crystal & symmetry & case & theory & result \\
\hline
DyB2C2 & P4/mbm & - & r²SCAN & ε2 at 0.5 eV excluding the intraband (Drude) term 16; ε2 at 0.75 eV excluding the intraband (Drude) term 15; ε2 at 1 eV excluding the intraband (Drude) term 4.8; ε2 at 1.25 eV excluding the intraband (Drude) term 2.3; ε2 at 1.5 eV excluding the intraband (Drude) term 1.3; ε2 at 2 eV excluding the intraband (Drude) term 5.6 \\
Hf2IrCu & P2_1/m & - & r²SCAN & bare Drude plasma energy 3.12 eV; smallest principal Drude plasma energy ħω_p 2.96 eV; energy of the lowest plasmon mode 15.79 eV; quasi-static Q_LSPR (−ε1/ε2) at 633 nm 0.02; absorptance averaged over the solar spectrum in the opaque limit 43 %; daylight transmission at 10 nm thickness 26 % \\
KLa4Te5 & Immm & - & r2SCAN+rVV10 & product of resistivity and electron mean free path along the least favourable axis 61.7 ×10⁻¹⁶ Ω m² \\
C23H28N2O5 & C2 & - & r2SCAN+rVV10 & rate of change of the band gap with pressure -82.2 meV/GPa; calculated V(dE_g/dV) 0.81 eV; calculated dE_g^dir/d ln V -0.21 eV; incompressibility K 9.9 GPa \\
CaFe5As3 & P21/m & - & r²SCAN & net magnetic moment μ 0.4 Bohr magnetons per atom \\
Pt3In2As & Cmcm & - & r²SCAN & D(EF) with spin-orbit interaction 0.35 per eV per atom \\
Hf3Ni2CuZn3 & P-62m & - & r²SCAN & single-crystal elastic constant C11 228 GPa; single-crystal elastic constant C12 95.0 GPa; single-crystal elastic constant C13 126 GPa; single-crystal elastic constant C33 186 GPa; single-crystal elastic constant C44 92.1 GPa \\
Cs2PdH4F10 & P2_1/c & - & r²SCAN & average volume per atom 15 Å³/atom \\
CrSn2F6 & C2/c & 119Sn Mössbauer parameters & r2SCAN+rVV10 & Sn isomer shift δ (vs. CaSnO3 or SnO2) 3.49 mm/s; QS(Sn) 1.78 mm/s; Vzz at the Sn nucleus -21.1 ×10²¹ V/m²; EFG asymmetry parameter η at the Sn site 0.31 \\
AlTa7N8 & Fm-3m & - & r²SCAN & average Bader volume of Al 3.2 Å^3; average Bader volume of Ta 11.1 Å^3; average Bader volume of N 10.6 Å^3 \\
GdEr4Al15 & R-3m & - & r²SCAN & shear modulus 65.1 GPa; E 154 GPa; Poisson ratio (ν) 0.19; mass per unit volume 5.42 g/cm³; incompressibility K 81.2 GPa; universal anisotropy index A^U 0.14 \\
Hf3Pd2Zn & P4mm & - & r²SCAN & average interband ε₂ between 800 and 2500 nm 44 \\